Computed values

We ran HSE on FeSbS (P21/c) and found that its calculated band gap is 1.37 eV.

We ran r²SCAN+D3(BJ)-ATM on a substitutional oxygen impurity at the nitrogen site in Ti2CN (No. 12) (25% O) and found that its density of states within about 0.4 eV of the Fermi level is 0.350 states/eV per atom.

We ran GGA-PBEsol on Sr2HfZrO6 (No. 12) and found that its lattice constant a is 9.971 Å, its lattice constant b is 5.779 Å and its lattice constant c is 5.800 Å.

We ran DFT-LDA on a sheet of MoAsF (R3m) (2 layers) and found that its calculated band gap is 0.63 eV.

We ran PET-OMAD-S (machine-learned potential) on Ga6AlP2As5 (No. 160) and found that its elastic constant C44 is 33.09 GPa, its Poisson's ratio (Hill average) is 0.263 and its Vickers hardness (empirical estimate) is 5.776 GPa.

When the (001) surface of Li2PtF6 (P42/mnm) (9.2 Å film) is calculated with rSCAN, the electron affinity is 4.61 eV.

We ran PET-MAD-S 1.6 (machine-learned potential) on a TiTa2Si6(001) slab (No. 21) (13.2 Å film) and found that its surface energy is 2.32 J/m2.

We ran PET-MAD-S 1.6 (machine-learned potential) on GaP (R-3m) and found that its formation energy is -0.39 eV/atom. Experiment gives GaP (sphalerite, F-43m) a formation enthalpy of -24.4 kcal/mol (298 K, dissociation pressure).

When Ga6PAs5 (No. 156) is calculated with r²SCAN, the lattice constant a is 3.968 Å and the lattice constant c is 19.65 Å.

We ran MACE-MPA-0 (machine-learned potential) on SrPbGe2O6 (P4/mmm) and found that its elastic constant C44 is 138.6 GPa.

When Bi4S4ICl3 (No. 6) is calculated with r²SCAN+D3(BJ), the electron effective mass is 0.46 m_e.

We ran DFT-LDA on LaPt5 (No. 191) and found that its density of states within about 0.4 eV of the Fermi level is 0.702 states/eV per atom.

When Hf substituting for Ta (8-fold site) in Ta2Se (P4/nmm) (1 in 16) is calculated with vdW-DF-C09, the density of states within about 0.4 eV of the Fermi level is 0.480 states/eV per atom.

We ran MACE-MPA-0 (machine-learned potential) on Ga2AlN2Sb (Cm) and found that its shear modulus (Hill average) is 20.48 GPa, its Young's modulus (Hill average) is 53.03 GPa, its highest zone-centre vibration of the computed cell is 730.3 cm⁻¹, its Poisson's ratio (Hill average) is 0.295, its longitudinal speed of sound in a polycrystal is 3.802 km/s and its transverse speed of sound in a polycrystal is 2.051 km/s.

When a two-dimensional (2D) nanosheet of MoSeTe (No. 186) (3 layers) is calculated with r²SCAN+rVV10 (remark: doubtful), the ionization potential is 5.75 eV.

We ran GGA-PBE on Mn substituting for Fe in C15 LuFe2 (Fd-3m) (1 in 16) and found that its substitution energy is 0.32 eV.